Computed values

tetragonal ScVSi2S2 (space group P4mm), titanium substitutional on vanadium (Ti_V), 1 in every 4 substituted | PBE | substitution energy -1.43 eV
orthorhombic NaOH (space group Pbcm), neutral interstitial lithium (Li_i), pure-element reservoirs, 24-atom supercell | MACE-MPA-0 (machine-learned potential) | defect formation energy -0.61 eV
Zr3CN2 (space group P-3m1), neutral N-on-C antisite, 24-atom cell, from the pure elements | PET-OMat-S (machine-learned potential) | defect formation energy -1.68 eV
rhombohedral Ga2Al3PSb4 (space group R3m) | r2SCAN | lattice constant a 4.259 Å | lattice constant c 52.20 Å | density 4.486 g/cm³ | mean distance to the nearest neighbour 2.571 Å | shortest distance between two atoms 2.377 Å
hexagonal ScY2AlO6 (space group P-6m2) | MACE-MPA-0 (machine-learned potential) | energy of formation -3.52 eV/atom
tetragonal Y2PtZn (space group P4/mmm), neutral yttrium interstitial (Y_i), pure-element reservoirs, 32-atom supercell | PBE | defect formation energy 3.25 eV
tetragonal YPbPS(110) (space group P4/mmm), 5.8 Å slab | PBE | electron affinity 2.88 eV
monoclinic MnPSe3 (space group C2/m) | LDA (remark: doubtful: it includes the strain energy of another functional's geometry) | energy of formation -0.19 eV/atom
SnGeO4 (space group P-421m), (001) surface, 12.2 Å film | rigid-ion Morse (force field) | surface energy 2.82 J/m2
tetragonal YTiGe(100) (space group P4/nmm), 10.0 Å slab | r2SCAN | calculated band gap 0.00 eV
In2GaP3 (space group Imm2), (010) surface, 18.2 Å film | LDA | electron affinity 4.26 eV
monoclinic Mg5ZnO6 (space group C2/m) | PBEsol | lattice constant a 13.00 Å | lattice constant b 2.987 Å | lattice constant c 5.967 Å | density 4.165 g/cm³ | mean distance to the nearest neighbour 2.102 Å | β of the conventional cell 103.3 °
SbAsI6 (space group R3) | MACE-MPA-0+D3(BJ) (machine-learned potential) | bulk modulus 12 GPa
rhombohedral Al2CS(11-20) (space group R-3m), 6.4 Å slab | PBE | electron affinity 4.24 eV
tetragonal WSi2 | revPBE | calculated band gap 0.00 eV; vs experimental value: WSi2 (hexagonal, P6222): band gap = 0.4 eV (film, thermal gap from intrinsic region above 800 K, metastable phase, sheet resistivity vs temperature)
HgZnSeTe (space group R3m), Bi substituting for Te, 1 in 7 | LAK (remark: doubtful: it includes the strain energy of another functional's geometry) | substitution energy 1.39 eV
tetragonal Cs2PdCl4 (space group P4/mmm), indium substitutional on palladium (In_Pd), 1 in every 4 substituted | r2SCAN (remark: doubtful: it includes the strain energy of another functional's geometry) | substitution energy -0.37 eV
hexagonal BN (space group P-6m2), nanosheet, 1 ML | PBE | ionization energy 5.82 eV
tetragonal Pb2TiVO6 (space group P4/mmm) | PBE | density of states within about 0.4 eV of the Fermi level 0.258 states/eV per atom
trigonal InAlP2 (space group P3m1), lead substitutional on aluminum (Pb_Al), 1 in every 9 substituted | HSE03 | calculated widest gap near the Fermi level 0.403 eV | calculated gap between filled and empty levels 0.000 eV | largest spin moment on one atom 0.115 μB; vs experimental value: Al0.5In0.5P (alloy, F-43m): smallest direct gap = 2.61 eV (film, 6e+17 carriers per cm³, p-type cladding layer in laser structure, photoreflectance)
chalcopyrite CuBS2, silicon substitutional on boron (Si_B), with 25% silicon and +0.5% equibiaxial strain parallel to (001) in the ordered crystal's frame | PBEsol | lattice constant a 4.963 Å | lattice constant c 9.457 Å | mean distance from the doped site to its 4 nearest neighbours 2.189 Å | change in volume per atom 5.026 %
triclinic Li3Mg2 (space group P-1), neutral vacant magnesium site (Va_Mg), supercell size: 35 atoms | PBE | density of states within about 0.4 eV of the Fermi level 0.465 states/eV per atom
Na3SbO3 (space group I-43m), P substituting for O, 1 in 12 | PBEsol | net spin moment of the cell 1 μB | largest spin moment on one atom 0.233 μB
trigonal PdTeSe (space group P3m1), bromine substitutional on selenium (Br_Se), 1 in every 9 substituted | PBE | substitution energy 0.00 eV